Simulation summary

Q: What does r2SCAN on r2SCAN+rVV10 geometries give for a surface Si atom (bonded to 3 Co and 3 Si, and to C of the adsorbate; level with the adsorbate-free surface's top heavy atom) beside reacted AlMe2(OiPr) (split into C4H10AlO (on Co and Si) and CH3 (on Si)) on clean CoSi2(111) with the surface stacking sequence Si/Co/Si (coverage 0.91 per nm²) (remark: other products may be lower)?
A: The ground-state Bader charge of Si is 1.06 e and the net Bader charge of the core-ionized silicon atom, core-hole charge included is 0.02 e.

Task: estimate the B2GP-PLYP-D3(BJ)//ωB97X-D3(BJ) result for the reaction SeHI(g) + e⁻ → SeH(g) + I⁻(g) (remark: not checked against measurements).
Answer: thermochemical onset at 0 K -1.25 eV

Task: estimate the PBE0-D3(BJ) on r2SCAN+rVV10 geometries result for one HF molecule in amorphous SiO2 network averaging 1/6 OH group per Si atom (model stoichiometry Si36O75H6) (at one cell's lowest site, centred 2.51 Å from the nearest atom of the undisturbed glass, closest contact H to O 1.81 Å) (remark: not checked against measurements; the glass is a bond-switching model).
Answer: insertion energy (from the gas phase, negative when bound) -0.47 eV

Task: estimate the BEEF-vdW on rescaled rev-vdW-DF2 geometries result for the Si-terminated tetragonal WSi2(112) surface with one Si atom at 0.5 Å depth replaced by Ga (remark: the same calculation in rev-vdW-DF2 missed its lab check on pure metals).
Answer: Ga-on-Si defect formation energy E_f (chemical potentials: gas-phase GaH3 − 3/2 H2 for Ga, elemental solid for Si) -1.32 eV and seg. energy (ref. like site at depth 4.4 Å, negative favors this site) -0.70 eV

Task: estimate the optB88-vdW//rev-vdW-DF2 result for the reaction CHCHCHCHC* + O* → CCHCHCHC* + OH* on Ir(111) (remark: the same calculation in rev-vdW-DF2 missed its lab check; a much lower path may exist).
Answer: activation barrier with respect to the separately adsorbed reactants 1.50 eV

Task: estimate the LAK + defect scattering theory result for C substituting for Rh in an off-center position in RhAl [Pm-3m] (remark: not checked against measurements; may not be converged with the cell's size).
Answer: residual resistivity per atomic percent in the dilute limit 37.8 μΩ cm per at.%

Q: What does transition-state theory on optB88-vdW//r2SCAN+rVV10 (no better than guessing on published processes) give for the initial uptake of RuO4 after the inhibitor butanal (100 Pa; a full layer wherever it stays) on bare Ru(0001) versus methylated amorphous SiO2 (a model of SiOCH), with 2.8 Si-CH3 and 1.4 OH per nm² (precursor at 10 Pa) (remark: r2SCAN+rVV10 missed its lab check on sticking probabilities; first steps on ideal surfaces, not a film's selectivity; one patch of a glass that a learned potential made; the slab may have a lower form; this approach missed its lab check on selectivity; uptake on SiOCH may be too low)?
A: The log10 uptake rate on Ru(0001) minus log10 uptake rate on SiOCH at 150 °C is 12.0, the log10 uptake rate on Ru(0001) minus log10 uptake rate on SiOCH at 250 °C is 10.3 and the log10 uptake rate on Ru(0001) minus log10 uptake rate on SiOCH at 350 °C is 8.7.

Task: estimate the LAK + Boltzmann transport result for Cl-covered fcc Rh(100), 4.3 Cl atoms nm⁻², random deposition followed by annealing (mean of 2 samples, 116 Å² surface cell) (remark: the same calculation in r2SCAN missed its lab check).
Answer: diffuse scattering fraction 1 - p (0 for specular scattering) 0.892 and surface-scattering contribution to the resistivity–thickness product per surface, thick-film limit 5.89 μΩ cm nm

Task: estimate the scalar-relativistic r2SCAN result for the isolated neutral Ne–Ge diatomic system (lowest electronic state found, positive if the Ge end is positive).
Answer: dipole moment with the atoms 1 Å apart -4.11 D, dipole moment with the atoms 1.1 Å apart -4.02 D, dipole moment with the atoms 1.2 Å apart -3.87 D, dipole moment with the atoms 1.3 Å apart -3.64 D, dipole moment with the atoms 1.4 Å apart -3.35 D and dipole moment with the atoms 1.5 Å apart -3.03 D

Q: What does scalar-relativistic LDA give for an isolated pair of neutral Na and I atoms (lowest electronic state found, relative to the separate atoms) (remark: not checked against measurements)?
A: The energy relative to the separated atoms at R = 1.1 Å is 63.17 eV, the energy relative to the separated atoms at R = 1.2 Å is 41.90 eV, the energy relative to the separated atoms at R = 1.3 Å is 28.37 eV, the energy relative to the separated atoms at R = 1.4 Å is 19.35 eV, the energy relative to the separated atoms at R = 1.5 Å is 13.02 eV and the energy relative to the separated atoms at R = 1.6 Å is 8.391 eV.

Task: estimate the PBE0-D3(BJ)//ωB97X-D3(BJ) result for Cl⁺ fragment ion production via e⁻ + HfCl(NH2)2 → Hf(NH2)2 + Cl⁺ + 2e⁻ in the gas phase (remark: not checked against measurements; the spin-orbit correction may lower a closed shell slightly too much).
Answer: thermochemical onset at 0 K 18.30 eV

Q: What does r2SCAN with semicore states give for an O atom (bonded to 2 In and 1 Zn at 1.91 to 2.19 Å) in amorphous InGaZnO4 of low density (4.75 g/cm³) (defect-free, quenched sample 6) (remark: such values missed their lab check; a learned potential made the glass)?
A: The ¹⁷O quadrupolar coupling constant C_Q is 4.12 MHz.